Calculated properties

tetragonal V4SiSb2 (101) surface in I4/mcm, film thickness 4.2 Å by WC (remark: doubtful: it includes the strain energy of another functional's geometry) -> surface energy 1.64 J/m^2
tetragonal Cu8Ge (100) surface in I4/mmm, film thickness 3.8 Å by DFT-LDA (remark: doubtful: it includes the strain energy of another functional's geometry) -> surface energy 1.93 J/m^2
monoclinic CuAu4Pd3 in C2/m by DFT-LDA -> N(E) within ~0.2 eV of EF 0.400 states/eV per atom
FePtCuNi2 in Pm by PBEsol+DMFT -> calculated VBM–CBM gap 0.00 eV
tetragonal FeSrBa2O6 in I4/m by DFT (PBEsol) -> lattice parameter a 5.901 Å, c-axis lattice parameter 8.394 Å, mass per unit volume 5.842 g/cm^3, mean nearest-neighbour (NN) spacing 2.087 Å, Ba–neighbour distance averaged over the 12 closest atoms 2.970 Å
hexagonal SnCa3 (10-10) surface in P6_3/mmc, film thickness 12.3 Å by hybrid DFT (HSE06) -> N(E) within ~0.2 eV of EF 0.291 states/eV per atom
orthorhombic SnPb3S4 in Pmm2, neutral tin self-interstitial (Sn_i), periodic cell with 32 atoms by DFT (r2SCAN) -> calculated gap between the highest occupied and lowest unoccupied levels 0.000 eV
hexagonal Ni3PtCo3 (0001) surface in P6_3/m, film thickness 10.2 Å by r2SCAN+rVV10 -> magnetic moment per atom 1.22 μB/atom
monoclinic Sc8C2N3 in C2/m, boron replacing carbon (B_C), 1 out of 4 by DFT (r2SCAN) (remark: doubtful: the average over energy may be far from the value at the Fermi level itself, and can even change the other way) -> N(E) within ~0.4 eV of EF 0.487 states/eV per atom
trigonal Al4GaScN6 in P3m1, neutral vacant aluminum site (Va_Al) (site 4 of 4), relative to the pure elements, supercell of 36 atoms by DFT-LDA (remark: doubtful: it includes the strain energy of another functional's geometry) -> formation enthalpy 9.56 eV
Li4TeSeO8 in P2221 by SCAN -> formation energy per atom -1.61 eV atom⁻¹
SrCa2YPt in P2/m, K substituting for Sr, 1 in 6 by TM -> N(E) within ~0.4 eV of EF 0.783 states/eV per atom
orthorhombic ReMoS3Te in Pmn2_1, sheet, 1 ML by rVV10 (remark: doubtful: the differences between the cells may be largely numerical noise or rounding) -> N(E) within ~0.2 eV of EF 0.659 states/eV per atom
Co4ZnSi3 in R3, neutral Zn-on-Co antisite (next to 6 Co, 5 Si and 2 Zn), 32-atom cell by HSEsol -> N(E) within ~0.4 eV of EF 0.122 states/eV per atom, spin polarization P close to the Fermi level 14.16 %, M_tot per cell 7.009 μB, largest on-site spin moment 1.003 μB
tetragonal ZnAuFe (001) surface in P4/nmm, film thickness 9.5 Å by SevenNet-l3i5 (machine-learned potential) -> surface energy 0.84 J/m^2
trigonal AlRuZr in P31m, zinc replacing aluminum (Zn_Al), 1 out of 9 by r2SCAN+SOC -> N(E) within ~0.4 eV of EF 0.662 states/eV per atom